RaFeTeO6 (space group P312) by r2SCAN with spin–orbit coupling => magnetic anisotropy constant 1.19 MJ/m³, magnetic anisotropy energy 1.0 meV per magnetic atom, magnetic anisotropy field 9.0 T, magnetic hardness parameter 3.66, bound on the energy product 22 kJ/m³
Fe-Co-Ir compound Fe₂Co₃Ir₄ (space group C2/m) by r2SCAN with spin–orbit coupling => magnetic anisotropy constant 0.095 MJ/m³, magnetic anisotropy energy 0.014 meV per magnetic atom
Na2SrMnBr8 (space group P2/m) by r2SCAN with spin–orbit coupling => magnetic anisotropy constant 0.15 MJ/m³, magnetic anisotropy energy 0.32 meV per magnetic atom
V-Co compound V₄Co₅ (space group I4/mmm) by r2SCAN with spin–orbit coupling => magnetic anisotropy constant 0.0035 MJ/m³, magnetic anisotropy energy 0.0006 meV per magnetic atom
GdMgCuAs₂ (gadolinium magnesium copper arsenide) (space group P3m1) by r2SCAN with spin–orbit coupling => magnetic anisotropy constant 0.024 MJ/m³, magnetic anisotropy energy 0.016 meV per magnetic atom
Hf6FeP2 (space group P-62m) by r2SCAN with spin–orbit coupling => magnetic anisotropy constant 0.88 MJ/m³, magnetic anisotropy energy 0.88 meV per magnetic atom
CrMoSe₂S₂ (space group P6̄m2) by r2SCAN with spin–orbit coupling => magnetic anisotropy constant -0.74 MJ/m³, magnetic anisotropy energy -0.52 meV per magnetic atom
La₂CoS (lanthanum cobalt sulfide) (space group Cmcm) by r2SCAN with spin–orbit coupling => magnetic anisotropy constant 0.24 MJ/m³, magnetic anisotropy energy 0.15 meV per magnetic atom